DFT results

We ran r2SCAN meta-GGA on HfSnO₄ (hafnium tin oxide) (space group Cmmm) and found that its me* along c is 0.35 m_e, its me* along a is 0.35 m_e and its effective mass of electrons along the crystallographic b axis is 0.42 m_e.
We ran r2SCAN+rVV10 on BaAl₂Te₄ (barium aluminum telluride) (space group Cccm) and found that its me* along a is 0.31 m_e, its me* along c is 0.34 m_e and its effective mass of electrons along the crystallographic b axis is 0.36 m_e.
When Cs₂NdTbTe₄ (cesium neodymium terbium telluride) (space group P3̄m1) is calculated with r2SCAN+rVV10, the in-plane (ab) electron effective mass is 0.43 m_e and the me* along c is 0.80 m_e.
When NaCuMgS₂ (sodium copper magnesium sulfide) (space group P2/c) is calculated with r2SCAN meta-GGA, the effective mass of electrons along the crystallographic b axis is 0.59 m_e, the effective electron mass at 3° to the a* axis is 0.60 m_e and the electron effective mass at 3° from the c axis is 0.64 m_e.
We ran r2SCAN+U on K₃TlCo₂F₉ (potassium thallium cobalt fluoride) (space group P3̄m1) and found that its in-plane (ab) electron effective mass is 0.56 m_e and its me* along c is 6.5 m_e.
When ordered Cs₀.₅Rb₀.₅YS₂ (space group P6̄m2) is calculated with r2SCAN+rVV10, the in-plane (ab) electron effective mass is 0.51 m_e and the me* along c is 0.65 m_e.
We ran r2SCAN+rVV10 on C₁₂H₁₄N₈S₂ (space group C2/c) and found that its electron effective mass at 5° from the c axis is 3.0 m_e, its effective mass of electrons along the crystallographic b axis is 4.2 m_e and its effective electron mass at 5° to the a* axis is 12 m_e.
We ran r2SCAN+U+rVV10 on KTl₃V₂Cl₉ (potassium thallium vanadium chloride) (space group C2/m) and found that its conduction-band effective mass at 10° from [101] is 12 m_e and its effective mass of electrons along the crystallographic b axis is 25 m_e.
We ran r2SCAN meta-GGA on Sr2LaSbO6 (space group P21/c) and found that its electron effective mass at 5° from c* is 0.62 m_e, its effective mass of electrons along the crystallographic b axis is 0.77 m_e and its electron effective mass at 5° from the a axis is 0.80 m_e.
We ran r2SCAN+rVV10 on LiBaP (lithium barium phosphide) (space group P6₃/mmc) and found that its in-plane (ab) electron effective mass is 0.40 m_e and its me* along c is 0.60 m_e.
We ran r2SCAN+rVV10 on BaGaSb (barium gallium antimonide) (space group P3m1) and found that its in-plane (ab) electron effective mass is 0.19 m_e and its me* along c is 0.72 m_e.
When Cs₂LaNdSe₄ (cesium lanthanum neodymium selenide) (space group P2/m) is calculated with r2SCAN+rVV10, the effective mass of electrons along the crystallographic b axis is 0.52 m_e, the electron effective mass at 9° from the a axis is 0.53 m_e and the electron effective mass at 9° from c* is 0.64 m_e.
When Ce₃AgGeS₇ (space group P6₃) is calculated with r2SCAN meta-GGA, the me* along c is 18 m_e.
When C10H12N2O10Zn2 (space group P21/c) is calculated with r2SCAN+rVV10, the electron effective mass at 7° from c* is 23 m_e.
When AuScSnS3 (space group Pnma) is calculated with r2SCAN meta-GGA, the me* along a is 0.29 m_e, the effective mass of electrons along the crystallographic b axis is 0.37 m_e and the me* along c is 2.2 m_e.
We ran r2SCAN+U+rVV10 on Mn₃Sb₅O₉I₃ (space group P1̄) and found that its conduction-band effective mass at 13° from [101] is 0.76 m_e, its me* at 13° from the (010) plane normal is 2.5 m_e and its conduction-band effective mass at 15° from [101̄] is 7.1 m_e.
We ran r2SCAN+rVV10 on Rb4HCl3 (space group Cmmm) and found that its me* along c is 0.65 m_e, its me* along a is 1.4 m_e and its effective mass of electrons along the crystallographic b axis is 3.2 m_e.
We ran r2SCAN meta-GGA on Ba₂CeTa₂N₆ (barium cerium tantalum nitride) (space group I4/mmm) and found that its in-plane (ab) electron effective mass is 1.8 m_e.
We ran r2SCAN+rVV10 on C9H14N4O (space group P-1) and found that its electron effective mass at 6° from the a axis is 4.1 m_e and its effective electron mass along a direction 11° from [010] is 13 m_e.
We ran r2SCAN+rVV10 on elemental nitrogen (space group R3̄c) and found that its in-plane (ab) electron effective mass is 10 m_e and its me* along c is 1.7 m_e.
When K₂ErBiTe₄ (potassium erbium bismuth telluride) (space group P2/m) is calculated with r2SCAN+rVV10, the effective mass of electrons along the crystallographic b axis is 0.16 m_e, the electron effective mass at 3° from the a axis is 0.31 m_e and the electron effective mass at 3° from c* is 0.84 m_e.
When Pt3IrO8 (space group P63mc) is calculated with r2SCAN meta-GGA, the in-plane (ab) electron effective mass is 13 m_e and the me* along c is 25 m_e.
We ran r2SCAN+rVV10 on TlLaTeS (space group R3̄m) and found that its in-plane (ab) electron effective mass is 1.6 m_e and its me* along c is 2.6 m_e.
We ran r2SCAN+U on BaCo₃O₆ (barium cobalt oxide) (space group C2/m) and found that its electron effective mass at 2° from c* is 23 m_e and its electron effective mass at 2° from the a axis is 39 m_e.
We ran r2SCAN+rVV10 on Rb2BaNpTe4 (space group P2/m) and found that its effective mass of electrons along the crystallographic b axis is 2.8 m_e and its me* along a is 6.0 m_e.
When C6H11N3O3 (space group P21) is calculated with r2SCAN+rVV10, the effective mass of electrons along the crystallographic b axis is 2.4 m_e, the electron effective mass at 12° from c* is 3.0 m_e and the electron effective mass at 12° from the a axis is 4.9 m_e.
We ran r2SCAN meta-GGA on RbK₂OsO₄ (rubidium potassium osmium oxide) (space group I4̄m2) and found that its in-plane (ab) electron effective mass is 10 m_e and its me* along c is 26 m_e.
When rubidium hexafluoridobromate(V) (space group R3̄) is calculated with r2SCAN meta-GGA, the in-plane (ab) electron effective mass is 9.0 m_e and the me* along c is 6.1 m_e.
When ordered Rb₀.₅Li₀.₅VO₃ (space group C2/c) is calculated with r2SCAN meta-GGA, the electron effective mass at 4° from the c axis is 1.8 m_e, the effective mass of electrons along the crystallographic b axis is 9.8 m_e and the effective electron mass at 4° to the a* axis is 22 m_e.
When CsHSeO3 (space group P-1) is calculated with r2SCAN meta-GGA, the electron effective mass at 18° from c* is 0.90 m_e, the effective electron mass along a direction 16° from [010] is 2.1 m_e and the effective electron mass at 9° to the a* axis is 16 m_e.
We ran r2SCAN+U+rVV10 on Mn₂VO₉ (manganese vanadium oxide) (space group P2₁) and found that its effective mass of electrons along the crystallographic b axis is 4.3 m_e, its me* along [101] is 6.0 m_e and its conduction-band effective mass at 21° from [101̄] is 20 m_e.
When AgBi₂ScS₅ (silver bismuth scandium sulfide) (space group Cmc2₁) is calculated with r2SCAN meta-GGA, the me* along a is 0.18 m_e, the effective mass of electrons along the crystallographic b axis is 0.45 m_e and the me* along c is 0.61 m_e.